Simulation summary

r2SCAN+rVV10 predicts that monoclinic IrLa4AsSe2 (space group P2/m) has an avg. Bader charge (La) of 1.60 e, an avg. Bader charge (Ir) of -1.93 e, an avg. Bader charge (As) of -1.72 e and an avg. Bader charge (Se) of -1.38 e.